DFT results

- bare Mo(110) versus amorphous Si3N4 with 4.3 NH2 and 4.3 NH per nm², initial uptake of MoOF4 after the inhibitor (dimethylamino)trimethylsilane (100 Pa; a full layer wherever it stays), precursor at 10 Pa: transition-state theory on r²SCAN+rVV10 (no better than guessing on published processes) (remark: this method missed its lab check on sticking probabilities; first steps on ideal surfaces, not a film's selectivity; one patch of a glass that a learned potential made; the slab has a lower form; this approach missed its lab check on selectivity; uptake on Mo(110) may be too high) log10 of the uptake rate ratio of Mo(110) to Si3N4 at 250 °C 0.0, log10 of the uptake rate ratio of Mo(110) to Si3N4 at 400 °C 0.0, log10 of the uptake rate ratio of Mo(110) to Si3N4 at 550 °C 0.1